PBEsol+DMFT gives FeNb$_{2}$Te$_{3}$S$_{3}$ (Cm) a largest persistent d-electron local moment in the paramagnet of 2.194 μ_B and an instantaneous d-shell moment (maximum over sites) of 2.457 μ_B.
HSE06 gives a neutral Mn-on-Zn antisite defect in MnAu$_{5}$Zn$_{2}$ (Pbam) (relative to the pure elements, supercell of 32 atoms) (remark: doubtful: it includes the strain energy of another functional's geometry) a ΔE$_{f}$ of -0.27 eV.
r²SCAN gives Ti4Au4AlTl3 (P-43m) a hole conductivity effective mass (directional harmonic mean) of 1.169 m_0, a shear modulus (VRH average) of 40.43 GPa, a Young's modulus (Voigt–Reuss–Hill average) of 108.6 GPa, a ΔE$_{mix}$ vs. F$\bar{4}$3m TiAuAl and F$\bar{4}$3m TiAuTl of -8.349 meV atom⁻¹, a ν$_{VRH}$ of 0.343 and a longitudinal sound velocity v$_{l}$ (polycrystalline) of 3.952 km/s.
LDA predicts that Sn incorporated on the Si sublattice (site 5 of 8) in GeSi$_{4}$C$_{2}$ (Cm) (1/24 substitution) (remark: doubtful: it includes the strain energy of another functional's geometry) has an energy of substitution of 1.64 eV.
TM predicts that a sheet of MoVSe4 (Pm) (1 layer) has a N(E) within ~0.2 eV of E$_{F}$ of 0.625 states/eV per atom.
r²SCAN gives BaY2S3 (P-3m1) a mean atomic volume of 24.2 Å^3/atom.
PBEsol predicts that B incorporated on the O sublattice in tetragonal BaO$_{2}$ (1/16 substitution) (remark: doubtful: the moment doesn't fit the electron count, so bands are partly filled on this k-mesh) has a cell spin magnetic moment of 0.778 μ_B and a maximum atom-resolved spin moment of 0.059 μ_B.
MACE-MPA-0 (machine-learned potential) predicts that a neutral Si-on-Ni antisite defect (next to 3 Ge and 3 Ni) in Sr$_{2}$Ni$_{4}$GeSi (P$\bar{3}$m1) (relative to the pure elements, supercell of 32 atoms) has a ΔE$_{f}$ of 0.02 eV.
Experiment gives Mo (Im-3m) a shear modulus of 122 GPa (298 K), a Young's modulus of 343 GPa (298 K, wire), a C11 of 465 GPa (bcc, single crystal), a C12 of 176 GPa (bcc) and a C44 of 109.2 GPa (single crystal, 273 K). PBEsol gives Mo (Im$\bar{3}$m) a N(E) within ~0.4 eV of E$_{F}$ of 0.680 states/eV per atom, a shear modulus (VRH average) of 123.5 GPa, a Young's modulus (Voigt–Reuss–Hill average) of 323.0 GPa, a C11 of 490.0 GPa, a C12 of 174.9 GPa and a C44 of 104.9 GPa.
HSE06 predicts that Y$_{2}$Zr$_{2}$O$_{7}$ (C2/m) has a computed min. direct gap of 6.079 eV.
HSE06 predicts that neutral Li at an interstitial site in Cd$_{3}$In$_{2}$GeO$_{8}$ (Cm) (28-atom supercell) has a computed max. energy gap near E$_{F}$ of 1.585 eV and a computed E$_{LUMO}$ − E$_{HOMO}$ of 0.000 eV.
r²SCAN gives a neutral Sb vacancy defect in CsSnSb (C2/m) (36-atom supercell) a N(E) within ~0.4 eV of E$_{F}$ of 0.180 states/eV per atom.
PBEsol gives MgMnSn4 (Fmmm) a N(E) within ~0.4 eV of E$_{F}$ of 0.556 states/eV per atom and a maximum atom-resolved spin moment of 2.035 μ_B.
PET-MAD-S 1.6 (machine-learned potential) gives the (001) surface of Zr$_{4}$TaN$_{4}$ (I4/m) (slab thickness = 9.2 Å) a surface formation energy of 1.71 J m⁻².
PBEsol gives a (11$\bar{2}$0) slab of Mn$_{2}$ZnC (thickness ≈ 8 Å, indices referred to the ordered cell, Cr substituted for the outermost Mn) a net magnetization of 0.75 μB/atom.
PBEsol gives Pt$_{2}$Ag$_{3}$ (I4/mmm) a mean atomic volume of 15.8 Å^3/atom.
HSE03 gives the (11$\bar{2}$0) surface of ZrTa$_{2}$WC$_{4}$ (R3m) (slab thickness = 7.9 Å) a N(E) within ~0.2 eV of E$_{F}$ of 0.340 states/eV per atom.
LDA gives LaIrSiN (P4/nmm) a N(E) within ~0.4 eV of E$_{F}$ of 0.334 states/eV per atom.
As measured, FeTiO3 (R-3) has a refractive index of 2.7 (ilmenite, at 589 nm, in the basal plane). r²SCAN gives ilmenite FeTiO$_{3}$ (R$\bar{3}$) a strong optical absorption onset E$_{onset}$ at 10 μm⁻¹ of 0.585 eV, a R(589 nm) of 8.134 %, a refractive index at 589 nm of 1.740, an extinction coefficient at 589 nm of 0.263, a refractive index at 193 nm of 1.984 and an extinction coefficient at 193 nm of 1.183.
r²SCAN predicts that the (10$\bar{1}$0) surface of ScPd$_{2}$Ga (P6$_{3}$/mmc) (slab thickness = 11.1 Å) has a surface formation energy of 1.75 J m⁻².
PBEsol gives W substituting for Cr in C11b Cr2Al (I4/mmm) (1 in 18) a N(E) within ~0.4 eV of E$_{F}$ of 0.776 states/eV per atom.
PBEsol predicts that a neutral C vacancy (next to 5 Nb and 1 Ta) in TiNb4TaC6 (P1) (36-atom cell) has a N(E) within ~0.4 eV of E$_{F}$ of 0.339 states/eV per atom.
r²SCAN+SOC gives a neutral Sn vacancy defect in Au$_{3}$InGaSn (P2$_{1}$/m) (relative to the pure elements, supercell of 24 atoms) (remark: doubtful: it includes the strain energy of another functional's geometry) a ΔE$_{f}$ of 0.83 eV.
BEEF-vdW predicts that Sc$_{3}$As$_{2}$Te (I4/mmm) has a N(E) within ~0.4 eV of E$_{F}$ of 0.386 states/eV per atom.
MACE-MPA-0 (machine-learned potential) gives LiInSe$_{2}$ (I4$_{1}$/amd) a formation enthalpy of -0.77 eV atom⁻¹.
r²SCAN predicts that Rh incorporated on the Cu sublattice in L12 AuCu$_{3}$ (Rh doping level: 16.7%) has an average distance from the impurity site to the 12 nearest atoms of 2.666 angstrom and a per-atom volume change ΔV/V$_{0}$ of 2.514 %.
PBEsol gives the (001) surface of Ag$_{3}$Al (C2/c) (slab thickness = 9.4 Å) a computed band-gap energy of 0.00 eV.
RS-DDH predicts that MgLa$_{2}$ZrO$_{6}$ (P2$_{1}$/c) has a computed max. energy gap near E$_{F}$ of 6.515 eV and a computed E$_{LUMO}$ − E$_{HOMO}$ of 6.515 eV.
r²SCAN+rVV10 predicts that Cd substituting for Ga (site 2 of 2) in monoclinic Ga2S3 (Cc) (1 in 12) (remark: doubtful) has a cell spin magnetic moment of 0.333 μ_B and a maximum atom-resolved spin moment of 0.085 μ_B.
PET-OMat-S (machine-learned potential) gives MoNi$_{2}$ (P6/mmm) a bulk modulus of 229 GPa.
r²SCAN+SOC predicts that the (100) surface of CrB-type LaGa (slab thickness = 8.9 Å) has a computed band-gap energy of 0.00 eV.
optB88-vdW predicts that a neutral O interstitial in K2SrCd2O4 (C2/m) (27-atom cell, from the pure elements) has a ΔE$_{f}$ of 0.01 eV.